DD-PBE0 on HSE06 geometries run on wurtzite AlN in P63mc, Mo on Al's site, charge 0, spin 1/2, about Cs symmetry, nucleus: Al with 4 N at 1.86 to 1.90 Å, 3.23 Å from the atom with the most spin, mean of 2 alike (remark: the ground state is unsure; the isotropic part lacks core polarization) finished: isotropic ²⁷Al hyperfine coupling a = 6.94 MHz, axial ²⁷Al hyperfine coupling b (A∥ = a + 2b) = 1.02 MHz